Task: estimate the RPBE//r2SCAN+rVV10 result for the ligand transfer F* + B(CH3)3 → CH3* + BF(CH3)2, which hands CH3 to a top Hf atom (originally bonded to 5 F and 1 O) on amorphous HfO2 with 6.7 F/nm² (1.19 nm² supercell) (remark: not checked against measurements; one patch of a glass that a learned potential made; the surface is metastable, as it has a lower form).
Answer: adsorption energy before reaction (negative if bound) 0.60 eV, reaction energy (from the separated reactants to the separated products) 0.76 eV, reaction energy (from the separated reactants to the adsorbed products, before desorption) 0.91 eV and desorption energy of the gaseous product -0.14 eV

Q: What does r2SCAN+rVV10 give for the reaction AlMe2(OiPr) → AlMe(OiPr)* + Me* (dissociative adsorption) on bare α-Al2O3(0001) (cell area 1.37 nm²) (remark: not checked against measurements)?
A: The adsorption energy before reaction (negative if bound) is -5.17 eV, the reaction energy (from the separated reactants to the product) is -5.17 eV and the reaction energy (from the separated reactants to the product, at the best site found) is -5.22 eV.

Task: estimate the RPBE//r2SCAN+rVV10 result for the reaction O-Zr(NMe2)2(OH)* + H2O → O-Zr(NMe2)(OH)2* + HNMe2 (co-reactant's ligand exchange; following O-H* + Zr(NMe2)4 → O-Zr(NMe2)3* + HNMe2 and then O-Zr(NMe2)3* + H2O → O-Zr(NMe2)2(OH)* + HNMe2; the grafted Zr is bonded to one O and one OH of the surface) on (101) face of α-cristobalite (SiO2) bearing 4.9 single silanols (≡Si–OH) per square nanometre (cell area 1.63 nm²) (remark: not checked against measurements).
Answer: adsorption energy before reaction (negative if bound) -0.25 eV, reaction energy (from the separated reactants to the separated products) -0.77 eV, reaction energy (from the separated reactants to the separated products, at the best site found) -1.02 eV, reaction energy (from the separated reactants to the adsorbed products, before desorption) -0.82 eV and desorption energy of the gaseous product 0.05 eV

Task: estimate the rev-vdW-DF2//r2SCAN+rVV10 result for the reaction AsH2C(CH3)3(g) → AsHC(CH3)3* + H* (dissociative adsorption; AsHC(CH3)3 goes to the Ge rest atom and H to the Ge adatom) at an adatom and the nearest rest atom (bare Ge and bare Ge) on clean Ge(111)-2×2 with adatoms (1.66 nm² cell) (remark: not checked against measurements).
Answer: adsorption energy before reaction (negative if bound) -0.34 eV and reaction energy (from the separated reactants to the product) -0.90 eV

Q: What does HSE06-D3(BJ)//r2SCAN+rVV10 give for the etch step (*Si)(*SiH)2SiI + HI(g) → (*Si)(*SiH)SiI2 + *SiH2 (HI breaking the Si-Si chain bond) on H-Si(110) surface with each top Si atom singly terminated (cell area 1.25 nm²) (remark: not checked against measurements)?
A: The adsorption energy before reaction (negative if bound) is -0.31 eV, the reaction energy (from the separated reactants to the product) is 1.62 eV and the reaction energy (from the separated reactants to the product, at the best site found) is 1.35 eV.

Task: estimate the rev-vdW-DF2//r2SCAN+rVV10 result for the etch step *InCl + HCl(g) → *InCl-Cl + H (on 1 As) (HCl splitting its H-Cl bond; once the site has reacted with 1 HCl) on uncovered In0.5Ga0.5As (110) crystal face (cell area 1.46 nm²) (remark: not checked against measurements; the alloy is an ordered stand-in).
Answer: adsorption energy before reaction (negative if bound) -0.58 eV

Q: What does r2SCAN+rVV10 give for the reaction AlEt3 → AlEt2* + Et* (dissociative adsorption) on TiN(100) surface, no adsorbates or surface termination groups (1.16 nm² supercell) (remark: not checked against measurements)?
A: The adsorption energy before reaction (negative if bound) is -2.30 eV, the reaction energy (from the separated reactants to the product) is -1.02 eV and the reaction energy (from the separated reactants to the product, at the best site found) is -1.37 eV.

Q: What does rev-vdW-DF2//r2SCAN+rVV10 give for the reaction H2(g) + Cl* → H* + HCl(g) (exchange with a surface group; the two bonds swap partners) at a surface Si atom on otherwise H-saturated 3C-SiC(001)-2×1 slab (Si-H at a neighbouring site, 1.52 nm² periodic surface cell) (remark: not checked against measurements)?
A: The adsorption energy before reaction (negative if bound) is -0.04 eV, the reaction energy (from the separated reactants to the separated products) is 0.80 eV, the reaction energy (from the separated reactants to the adsorbed products, before desorption) is 0.65 eV and the desorption energy of the gaseous product is 0.15 eV.

Task: estimate the rev-vdW-DF2//r2SCAN+rVV10 result for the reaction SiH3(g) + H* → SiH4(g) (abstraction by a radical) at a surface C atom on H/diamond(001)-(2×1) (1.01 nm² supercell) (remark: not checked against measurements).
Answer: adsorption energy before reaction (negative if bound) -0.17 eV, reaction energy (from the separated reactants to the separated products) 0.64 eV, reaction energy (from the separated reactants to the adsorbed products, before desorption) 0.42 eV and desorption energy of the gaseous product 0.22 eV

Q: What does RPBE//r2SCAN+rVV10 give for the ligand transfer F* + SiHCl(CH3)2 → Cl* + SiHF(CH3)2, which hands Cl to a top Si atom (originally bonded to 3 N and 1 F) on β-Si3N4(0001) facet functionalized with F at 6.0/nm² and NH at 6.0/nm² (1.50 nm² supercell) (remark: not checked against measurements)?
A: The adsorption energy before reaction (negative if bound) is 0.32 eV, the reaction energy (from the separated reactants to the separated products) is 0.37 eV, the reaction energy (from the separated reactants to the adsorbed products, before desorption) is 0.59 eV and the desorption energy of the gaseous product is -0.23 eV.

Task: estimate the r2SCAN+rVV10 result for the reaction GaMe3 → GaMe2* + Me* (dissociative adsorption) on Al(111) clean surface (1.10 nm² supercell) (remark: not checked against measurements).
Answer: adsorption energy before reaction (negative if bound) -0.58 eV and reaction energy (from the separated reactants to the product) -0.64 eV

Task: estimate the RPBE//r2SCAN+rVV10 result for the ligand transfer F* + TiCl4 → Cl* + TiFCl3, which hands Cl to a top Zr atom (originally bonded to 6 F) on β-ZrF4(-111) (1.80 nm² cell) (remark: not checked against measurements).
Answer: adsorption energy before reaction (negative if bound) 0.51 eV, reaction energy (from the separated reactants to the separated products) 0.10 eV, reaction energy (from the separated reactants to the adsorbed products, before desorption) 1.06 eV and desorption energy of the gaseous product -0.96 eV

Task: estimate the HSE06-D3(BJ)//r2SCAN+rVV10 result for the reaction Sn(NMe2)4 → Sn(NMe2)3* + NMe2* (dissociative adsorption) on bare wurtzite ZnO(10-10) (1.34 nm² cell) (remark: not checked against measurements).
Answer: adsorption energy before reaction (negative if bound) -3.51 eV and reaction energy (from the separated reactants to the product, at the best site found) -3.73 eV

Task: estimate the rev-vdW-DF2//r2SCAN+rVV10 result for the reaction O-H* + GaMe3 → O-GaMe2* + CH4 (first ligand exchange) on OH-terminated amorphous InGaZnO4 (6.9 OH nm⁻²) (cell area 1.16 nm²) (remark: not checked against measurements; one patch of a glass that a learned potential made).
Answer: adsorption energy before reaction (negative if bound) -1.09 eV, reaction energy (from the separated reactants to the separated products) -1.92 eV, reaction energy (from the separated reactants to the adsorbed products, before desorption) -2.15 eV and desorption energy of the gaseous product 0.23 eV

Q: What does rev-vdW-DF2//r2SCAN+rVV10 give for the ligand transfer O* + Htfac → O-H* + tfac* (tfac = trifluoroacetylacetonate), which hands tfac to a top Ti atom (originally bonded to 5 O) on bare rutile TiO2(110) (1.15 nm² cell) (remark: not checked against measurements; sensitive to the slab's thickness)?
A: The adsorption energy before reaction (negative if bound) is -1.17 eV and the reaction energy (from the separated reactants to the product) is -1.76 eV.